First-principles data

| Compound | System | Theory | Remark | Result |
|---|---|---|---|---|
| the reaction Ta((CH3)3CN)(N(CH3)2)3* → Ta((CH3)3CN)(CH3NCH2)(N(CH3)2)2* + H* on Al-terminated Al3Ta(110) | - | optB88-vdW//rev-vdW-DF2 | this method puts whole depositions too far uphill | energy of reaction with all species adsorbed separately 0.06 eV |
| the reaction CH2C(C)C(CH2)CH2* + O* → CH2C(C)C(CH)CH2* + OH* on Ru(10-15) | - | RPBE//rev-vdW-DF2 | not checked against measurements | energy of reaction with all species adsorbed separately 0.31 eV |
| amorphous WO3 with 4.1 OH per nm² (a model of tungsten's native oxide) | reaction O-H* + Ru(EtCp)2 → O-Ru(EtCp)* + EtCpH (Ru(EtCp)2 = bis(ethylcyclopentadienyl)ruthenium) at a full inhibitor layer of butylphosphonic acid (bound by BuPO3H2 + OH* → PC4H10O3* + H2O; 1.4 per nm²), 1.46 nm² cell | optB88-vdW//r2SCAN+rVV10 | not checked against measurements; one patch of a glass that a learned potential made | E(adsorbed products) − E(separated reactants) -0.20 eV |
| *Al(C2H5)2 + *TiF4 → *Al(C2H5)2F + *TiF3 on Al-terminated Al3Ti(110) | - | rev-vdW-DF2 | this method puts whole depositions too far uphill | energy of reaction with all species adsorbed separately 0.58 eV |
| amorphous HfO2 film surface with an areal OH density of 6.7/nm² | reaction O-H* + SiMe3(NMe2) → O-SiMe3* + HNMe2 (SiMe3(NMe2) = (dimethylamino)trimethylsilane), 1.19 nm² cell | HSE06-D3(BJ)//r2SCAN+rVV10 | not checked against measurements; one patch of a glass that a learned potential made | E(adsorbed products) − E(separated reactants) -1.22 eV |
| SiF2CH3(ads) → SiFCH3(ads) + F(ads) on Si-terminated NiSi2(111) | - | r2SCAN+rVV10//rev-vdW-DF2 | not checked against measurements | energy of reaction with all species adsorbed separately 0.37 eV |
| CH3C(C)O(ads) → CH3CC(ads) + O(ads) on Al-terminated RuAl(100) | - | RPBE//rev-vdW-DF2 | not checked against measurements | energy of reaction with all species adsorbed separately 0.31 eV |
| reaction Ir(acac)3* → Ir(acac)2* + acac* on Si-terminated IrSi(011) (axes b < a < c) | acac: acetylacetonate | rev-vdW-DF2 | this method puts whole depositions too far uphill | energy of reaction with all species adsorbed separately -3.34 eV |
| surface reaction Al(C2H5)F_ads → AlF_ads + C2H5_ads at the Al/Ir-terminated (110) surface of IrAl | - | rev-vdW-DF2 | this method puts whole depositions too far uphill | energy of reaction with all species adsorbed separately -0.03 eV |
| AlH2I* → AlH2* + I* on Al/Co-terminated CoAl(110) | - | RPBE//rev-vdW-DF2 | this method puts whole depositions too far uphill | energy of reaction with all species adsorbed separately 0.08 eV |
| the reaction Si3H8* → SiH3SiH2* + SiH3* on Si-terminated CoSi2(111) | - | rev-vdW-DF2 | not checked against measurements; an adsorbed state has a lower form, perhaps behind a barrier; a bond is so stretched that an adsorbate may be little more than its pieces | energy of reaction with all species adsorbed separately -1.83 eV |
| dissociation step *CH2NH2 → *CH2 + *NH2 on the (111) facet of Rh | - | RPBE//rev-vdW-DF2 | not checked against measurements | energy of reaction with all species adsorbed separately 0.20 eV |
| elementary step *HCl → *Cl + *H on W(110) | - | r2SCAN+rVV10//rev-vdW-DF2 | not checked against measurements | energy of reaction with all species adsorbed separately -2.64 eV |
| hydroxylated α-cristobalite SiO2(101) with 4.9 single silanols per nm² | reaction O-AlMe(OiPr)* → O-AlHMe* + Me2C=O (β-hydride elimination; following O-H* + AlMe2(OiPr) → O-AlMe(OiPr)* + CH4; the grafted Al is bonded to one O and one OH of the surface), 1.63 nm² cell | ωB97M-V//r2SCAN+rVV10 with a CCSD(T) cluster correction | not checked against measurements | reaction energy to the separated products 2.76 eV; reaction energy to the adsorbed products, before desorption 1.94 eV; energy of desorption of the gaseous product 0.82 eV |
| a-SiCN:H with 39 at.% H (modeled as Si36N22C28H54) | reaction Si-H + H2 → Si-H + H2 of one molecule with one Si-H bond, mean over 3 typical bonds | r2SCAN+rVV10 | this method missed its lab check on reaction energies; the glass is a bond-switching model; an exchange, so it measures only a rearrangement of the glass | ΔE_r (free gas + empty glass → reacted glass + free gaseous byproduct, < 0 if favorable) 0.00 eV |
| *Mo(CH2CHCHCH2)3 + *O → *Mo(CH2CHCHCH2)2 + *CH2CHCH(CH2)O on Mo(110) | - | r2SCAN+rVV10//rev-vdW-DF2 | this method puts whole depositions too far uphill | energy of reaction with all species adsorbed separately 0.99 eV |
| scission of SiF2I2* into SiFI2* and F* on the (011) face of PtSi terminated by Si (axes b < a < c) | - | RPBE//rev-vdW-DF2 | not checked against measurements | energy of reaction with all species adsorbed separately -1.38 eV |
| surface reaction SiH3SiHSiH3_ads → SiH3SiH_ads + SiH3_ads at the Co/Si-terminated (100) surface of CoSi | - | rev-vdW-DF2 | not checked against measurements | energy of reaction with all species adsorbed separately 0.38 eV |
| reaction Ta(N(CH3)2)* + H* → Ta* + HN(CH3)2* on N-terminated ε-TaN(10-11) | - | optB88-vdW//rev-vdW-DF2 | this method puts whole depositions too far uphill | energy of reaction with all species adsorbed separately 1.26 eV |
| NiAl(110) with 1.1 Cl per nm² on its terrace | etch step *NiCl + *Cl → NiCl2(g) (the Ni is an adatom, and takes Cl from the terrace), 0.92 nm² cell | r2SCAN+rVV10 | not checked against measurements; the open-shell product is less sure | reaction energy to the separated products 2.62 eV; energy cost of releasing the gaseous product from its lowest adsorbed form found 2.84 eV |
| WO2F2(a) → WO2F(a) + F(a) on the Si-terminated (112) face of the tetragonal polymorph of WSi2 | - | r2SCAN+rVV10//rev-vdW-DF2 | this method puts whole depositions too far uphill | energy of reaction with all species adsorbed separately -0.99 eV |
| reaction Cu(vtms)* → Cu* + vtms* on Al-terminated θ-CuAl2(001) | vtms: vinyltrimethylsilane, SiC5H12 | RPBE//rev-vdW-DF2 | this method puts whole depositions too far uphill; the surface itself rearranges | energy of reaction with all species adsorbed separately -0.02 eV |
| F/Si0.5Ge0.5(100)-(2×1) at a coverage of one F on each dimer atom | etch step (*Ge)(*GeF)(*Si)SiF + F2(g) → (*Ge)(*GeF)SiF2 + *SiF (F2 breaking the Si-Si back bond), at the Si that starts bonded to F at 1.59, Si at 2.35, Ge at 2.39 and Ge at 2.47 Å, whose 2.35 Å bond breaks, 1.22 nm² cell | HSE06-D3(BJ)//r2SCAN+rVV10 | not checked against measurements; one random arrangement of the alloy | reaction energy from separated reactants to product -7.05 eV |
| SiH3I* dissociation into SiH2I* and H* on the Si-terminated C49-TiSi2(021) surface (a < c < b) | - | optB88-vdW//rev-vdW-DF2 | not checked against measurements | energy of reaction with all species adsorbed separately -1.08 eV |
| reaction cyclo[CH(SiH3)CHCHCHCH]* → cyclo[CH(SiH2)CHCHCHCH]* + H* on Si-terminated Mo3Si(110) | - | optB88-vdW//rev-vdW-DF2 | not checked against measurements | energy of reaction with all species adsorbed separately 0.18 eV |
| CH2C* → CHC* + H* on Ni/Si-terminated NiSi(111) | - | rev-vdW-DF2 | not checked against measurements | energy of reaction with all species adsorbed separately 0.51 eV |
| hydroxylated monoclinic ZrO2(001), with 7.5 bridging OH per nm² | reaction O-H* + O-Hf(NEtMe)3* → (O)2Hf(NEtMe)2* + HNEtMe (later ligand exchange; following O-H* + Hf(NEtMe)4 → O-Hf(NEtMe)3* + HNEtMe; the grafted Hf is bonded to two O and one OH of the surface), 1.07 nm² cell | ωB97M-V//r2SCAN+rVV10 | not checked against measurements | reaction energy to the separated products 0.64 eV; reaction energy to the separated products at the best site found 0.56 eV; reaction energy to the adsorbed products, before desorption -0.86 eV; energy of desorption of the gaseous product 1.50 eV |
| otherwise adsorbate-free Ge(001)-2×1 at −1.5% in-plane strain | reaction Cl* + H* → HCl(g) (recombinative desorption) at the two atoms of one dimer (Ge-Cl and Ge-H), 2.48 nm² cell | rev-vdW-DF2//r2SCAN+rVV10 | not checked against measurements | reaction energy to the separated products 1.56 eV; reaction energy to the adsorbed products, before desorption 1.32 eV; energy of desorption of the gaseous product 0.25 eV |
| mono-F-terminated Si(100)-(2×1) (one F bonded to each dimer atom) | etch step (*Si)2(*SiF)SiF + H(g) → (*Si)(*SiF)SiHF + *Si• (H• breaking the Si-Si back bond), 1.18 nm² cell | RPBE//r2SCAN+rVV10 | not checked against measurements | reaction energy from the separated reactants to the product -0.95 eV |
| CNH2* → CNH* + H* on Hf/N-terminated HfN(100) | - | rev-vdW-DF2 | not checked against measurements; the program warned about an electronic state | energy of reaction with all species adsorbed separately -0.85 eV |
| the reaction SiClI2* → SiClI* + I* on Mo/Si-terminated tetragonal MoSi2(110) | - | optB88-vdW//rev-vdW-DF2 | not checked against measurements | energy of reaction with all species adsorbed separately 0.16 eV |
| H2O(ad) → OH(ad) + H(ad) on β-Mo2N(001) (Mo/N-terminated) | - | RPBE//rev-vdW-DF2 | not checked against measurements | energy of reaction with all species adsorbed separately -0.47 eV |